First-principles data

LiNbO3-type zinc metagermanate, vacant Zn site (Va_Zn) / r2SCAN with HSE06 band edges / number of singly occupied orbitals in the +2 charge state 0.00 / number of singly occupied orbitals in the +1 charge state 1 / number of singly occupied orbitals in the 0 charge state 0.00 / number of singly occupied orbitals in the -1 charge state 1 / number of singly occupied orbitals in the -2 charge state 0.00
HZO in Cmmm, O-site F (F_O), at (x, y, z) = (0.3, 0, 0), Wyckoff 4g / r2SCAN with HSE06 band edges (remark: further charges may be stable) / number of singly occupied orbitals in the +1 charge state 0.00 / number of singly occupied orbitals in the 0 charge state 1